Simulation summary

Task: estimate the HSE06-D3//r²SCAN+rVV10 result for tBuOH adsorbed on bare monoclinic HfO2(-111) (coverage 0.76 per nm², reacted: split into C4H9O (on Hf) and H (on O), 1 O-H bond opened) (remark: other products may be lower).
Answer: energy change on reactive adsorption of the gas-phase molecule (negative if exothermic) -1.98 eV

Task: estimate the PBE0-D3(BJ)//ωB97X-D3(BJ) result for Cl⁻ formation from gaseous ZrClI by electron-induced ion-pair dissociation, leaving ZrI⁺ (remark: not checked against measurements).
Answer: reaction threshold energy from thermochemistry at 0 K 8.22 eV

Task: estimate the ωB97X-D3(BJ) result for gaseous FeCpCl(CO)2 (name: dicarbonylchloro(cyclopentadienyl)iron).
Answer: Cl–Fe–Cp bond angle 124 deg

Task: estimate the r²SCAN with HSE06 band edges result for Pb$_{Zr}$ in ZrO$_2$ (Pca2$_1$) (remark: such peaks were too low in GaN).
Answer: luminescence band maximum for radiative capture of a hole by the defect with charge -2 2.00 eV

Task: estimate the HSE06 on r²SCAN geometries result for a Zn atom (bonded to 4 O; 3.30 Å from the defect) at an O vacancy (charge 0; the missing O was bonded to 1 In and 2 Ga; nearest metals Ga at 1.6 Å, Ga at 1.6 Å, In at 2.7 Å, Ga at 3.2 Å and Zn at 3.3 Å) in amorphous multicomponent oxide with In, Ga and Zn cations in a mole ratio of 2:1:2 (remark: such values missed their lab check; a learned potential made the glass; the sign means little, as η is near 1).
Answer: ⁶⁷Zn quadrupolar coupling constant C_Q -18.8 MHz

Q: What does HSE06 ΔSCF give for an N atom (bonded to 1 H at 1.03 Å and 3 Si at 1.78 to 1.84 Å; bonded to the added H; 4.0 Å into the amorphous Si4O5N2 from the interface) at interstitial H (charge +1; 4.9 Å into the amorphous Si4O5N2 from the interface) in a stack of (001)Si/Si$_4$O$_5$N$_2$ structure (remark: atoms' shifts narrowly missed their lab check; one small model of the interface)?
A: The ΔE$_B$(N 1s) relative to the same atom in the defect-free system is 3.27 eV.

Task: estimate the scalar-relativistic MP2 result for a pair of neutral He and Pb atoms in vacuum (lowest electronic state found, head-on collision, vs. center-of-mass energy) (remark: not checked against measurements).
Answer: turning-point distance for a collision energy of 300 eV 0.4948 Å, turning-point distance for a collision energy of 1000 eV 0.313 Å and turning-point distance for a collision energy of 3000 eV 0.1893 Å

Q: What does r²SCAN+rVV10 give for a TiO$_2$/HfO$_2$ superlattice (rutile phase, (100) stacking) (5/1 cation-layer sequence, zero stress, sp. gr. P2) (remark: not checked against measurements; the rutile cell can't hold a distortion that may lower it)?
A: The mean titanium–ligand distance is 1.960 Å, the shortest Ti–ligand distance is 1.910 Å, the ECN of Ti is 5.9, the largest titanium shift from the ideal position is 0.12 Å, the mean hafnium–ligand distance is 2.055 Å and the shortest Hf–ligand distance is 2.039 Å.